First-principles data

We ran r²SCAN+rVV10 on a freestanding ZrO2 membrane with (110) faces and 8 cation layers, derived from the monoclinic P21/c polymorph (with 3 × (O replaced by NH) on each face per 39 Å² cell) (remark: not checked against measurements) and found that its mean cation Bader charge in cation layer 1 (counted from the surface, mean of both faces) is 2.51 e, its mean cation Bader charge in cation layer 2 (counted from the surface, mean of both faces) is 2.59 e, its mean cation Bader charge in cation layer 3 (counted from the surface, mean of both faces) is 2.65 e and its mean cation Bader charge in cation layer 4 (counted from the surface, mean of both faces) is 2.67 e. When gaseous Mg(OMe) (name: methoxomagnesium) is calculated with binary-encounter-Bethe (BEB) theory on Hartree-Fock orbitals with an ωB97M-V threshold (remark: not checked against measurements), the total electron-impact ionization cross section at 50 eV is 7.53 Å², the total electron-impact ionization cross section at 70 eV is 7.68 Å², the total electron-impact ionization cross section at 100 eV is 7.30 Å², the total electron-impact ionization cross section at 200 eV is 5.67 Å², the total electron-impact ionization cross section at 500 eV is 3.29 Å² and the total electron-impact ionization cross section at 1000 eV is 1.98 Å².